Calculated properties

Task: estimate the r2SCAN+U result for Li2NpF8 [I4/mmm, no. 139].
Answer: volume per atom 12.2 Å3/atom

Q: What does r²SCAN give for CsMgZnF6 [Imma]?
A: The mean local plus induced spin moment per Zn atom is 1 Bohr magnetons.

Task: estimate the r²SCAN result for Sc5IrPd4 [P4/mmm].
Answer: number of 3d electrons per scandium atom in filled states 1.8, DOS-weighted average of E − E_F over occupied Sc 3d states -2.64 eV, number of 5d electrons per iridium atom in filled states 8.1, DOS-weighted average of E − E_F over occupied Ir 5d states -3.17 eV, number of 4d electrons per palladium atom in filled states 9.3 and DOS-weighted average of E − E_F over occupied Pd 4d states -3.73 eV

Task: estimate the r²SCAN result for Co2Ni5Ir [Immm, no. 71].
Answer: number of 3d electrons per cobalt atom in filled states 7.7, DOS-weighted average of E − E_F over occupied Co 3d states -3.03 eV, number of 3d electrons per nickel atom in filled states 8.8, DOS-weighted average of E − E_F over occupied Ni 3d states -2.36 eV, number of 5d electrons per iridium atom in filled states 8.0 and DOS-weighted average of E − E_F over occupied Ir 5d states -3.66 eV

Task: estimate the r2SCAN+rVV10 result for C26H24Cd2N6O14 [P-1].
Answer: mean atoms-in-molecules (AIM) basin volume for N 10.6 Å³, mean atoms-in-molecules (AIM) basin volume for H 5.6 Å³, mean atoms-in-molecules (AIM) basin volume for Cd 15.2 Å³, mean atoms-in-molecules (AIM) basin volume for C 8.7 Å³ and mean atoms-in-molecules (AIM) basin volume for O 17.0 Å³

Q: What does r2SCAN+rVV10 give for Ba2LaGaS5 [Cmc2_1, no. 36]?
A: The mean atoms-in-molecules (AIM) charge on Ba is 1.49 e, the mean atoms-in-molecules (AIM) charge on La is 1.90 e, the mean atoms-in-molecules (AIM) charge on Ga is 1.24 e and the mean atoms-in-molecules (AIM) charge on S is -1.22 e.

Q: What does r²SCAN give for Ba2Fe4CP3 [Amm2, no. 38]?
A: The number of 3p electrons per phosphorus atom in filled states is 4.2 and the DOS-weighted average of E − E_F over occupied P 3p states is -3.99 eV.

Q: What does r²SCAN give for DyPdIn [P-62m, no. 189]?
A: The optical absorption per unit volume of a small spherical particle in water between 400 and 700 nm is 17 μm²/μm³ and the optical absorption per unit volume of a small spherical particle in water between 700 and 1350 nm is 6.5 μm²/μm³.

Q: What does r2SCAN+U+rVV10 give for CsZn2CrBr8 [R-3, no. 148]?
A: The effective mass of conduction electrons within the a–b plane is 4.2 m0 and the effective mass of electrons along the crystallographic c axis is 24 m0.

Q: What does r2SCAN+rVV10 give for Cs2NaLi3Sb2 [Pm, no. 6]?
A: The conduction-band effective mass at 2° from [101] is 0.22 m0, the conduction-band effective mass at 2° from [10−1] is 0.26 m0 and the electron effective mass along b is 0.35 m0.

Task: estimate the r2SCAN+rVV10 result for KYbAsS4 [P2_1/m, no. 11].
Answer: mean atoms-in-molecules (AIM) charge on K 0.85 e, mean atoms-in-molecules (AIM) charge on Yb 1.65 e, mean atoms-in-molecules (AIM) charge on As 1.12 e and mean atoms-in-molecules (AIM) charge on S -0.90 e

Task: estimate the r²SCAN result for Ti2Fe2Ir2GaAl [P-4m2, no. 115].
Answer: modulus of rigidity (G) 136 GPa, Young's modulus (Y) 342 GPa, Poisson's coefficient ν 0.25, ρ 10.9 g cm⁻³, bulk modulus −V(∂P/∂V) 232 GPa and universal anisotropy index A^U 0.03

Task: estimate the r2SCAN+rVV10 result for ICl (iodine(I) chloride) [P2_1/c, no. 14].
Answer: electron density-of-states effective mass 3.6 m0, effective density of states for electrons at T = 300 K 1.7e+20 cm⁻³, splitting between the lowest and second-lowest conduction bands 0.00 eV, m_h* 3.1 m0, hole density-of-states effective mass 4.8 m0 and 300 K effective density of valence-band states N_V 2.7e+20 cm⁻³

Q: What does r2SCAN+rVV10 give for In2TeS5 [P1, no. 1]?
A: The elastic tensor component C11 is 48.0 GPa, the elastic tensor component C12 is 21.7 GPa, the elastic tensor component C13 is 18.5 GPa, the elastic tensor component C22 is 39.2 GPa, the elastic tensor component C23 is 14.5 GPa and the elastic tensor component C33 is 39.1 GPa.

Q: What does r²SCAN give for holmium gallium garnet (HoGG) (remark: 4f levels left out)?
A: The hydrostatic pressure coefficient of the energy gap is 37.5 meV/GPa, the computed band gap volume deformation potential is -6.81 eV, the computed rate of change of the minimum vertical gap with the natural logarithm of volume is -6.81 eV and the bulk modulus −V(∂P/∂V) is 182 GPa.

Task: estimate the r²SCAN result for YbMn2As2 [P-3m1, no. 164].
Answer: real dielectric function ε_1(633 nm) 11 and imaginary permittivity ε″ at 633 nm 6.7

Q: What does r²SCAN give for Tm2Al3Si2 [C2/m, no. 12]?
A: The bulk elastic modulus is 97 GPa.

Task: estimate the HSE06 result for NaFe(SO4)F·2H2O [P2_1/m, no. 11].
Answer: computed smallest direct gap 4.30 eV

Task: estimate the r²SCAN result for Na2Al(OH)4Cl [P4/nmm].
Answer: mean atoms-in-molecules (AIM) charge on Na 0.89 e, mean atoms-in-molecules (AIM) charge on Al 2.56 e, mean atoms-in-molecules (AIM) charge on O -1.45 e, mean atoms-in-molecules (AIM) charge on H 0.57 e and mean atoms-in-molecules (AIM) charge on Cl -0.81 e

Task: estimate the r²SCAN result for KCdZnF6 [P312, no. 149].
Answer: Cd 4d PDOS at E_F (states/eV/Cd atom) 0.26, Zn 3d PDOS at E_F (states/eV/Zn atom) 1.31 and F 2p PDOS at E_F (states/eV/F atom) 0.72

Q: What does r²SCAN give for MgNi7As2 [I4/mmm, no. 139]?
A: The hyperbolic bandwidth is 0.00 eV and the mean imaginary dielectric constant ε₂ due to interband transitions at wavelengths of 800 to 2500 nm is 44.

Task: estimate the r²SCAN result for VCo3 [P6_3/mmc, no. 194].
Answer: net spin moment 0.47 Bohr magnetons per atom

Q: What does r²SCAN give for Zr3Nb3Ru10B4 [Amm2, no. 38]?
A: The number of 4d electrons per zirconium atom in filled states is 2.8, the DOS-weighted average of E − E_F over occupied Zr 4d states is -2.71 eV, the number of 4d electrons per niobium atom in filled states is 4.0, the DOS-weighted average of E − E_F over occupied Nb 4d states is -2.96 eV, the number of 4d electrons per ruthenium atom in filled states is 7.2 and the DOS-weighted average of E − E_F over occupied Ru 4d states is -2.89 eV.

Task: estimate the r²SCAN result for YNi5P2 [Immm, no. 71].
Answer: mean atoms-in-molecules (AIM) basin volume for Y 14.0 Å³, mean atoms-in-molecules (AIM) basin volume for Ni 11.9 Å³ and mean atoms-in-molecules (AIM) basin volume for P 14.3 Å³